Calculated properties

rhombohedral Sn3Ge2SiN8 [R3m, #160] was studied in r²SCAN, where its volume equals 11.2 Å³/atom.
Within HSE06, monoclinic Cs2Hg2S3 [C2/m, #12] is found to have a volume of 32.7 Å³/atom.
Within SG4, rhombohedral HgCdSTe [R3m, #160] (+2% isotropic strain within the (0001) plane) is found to have a volume of 30.3 Å³/atom.
orthorhombic ordered Sn0.5Ge0.5Pb3 [Pmm2, #25] (at p = 0.5 GPa) was studied in r²SCAN, where its volume equals 38.0 Å³/atom.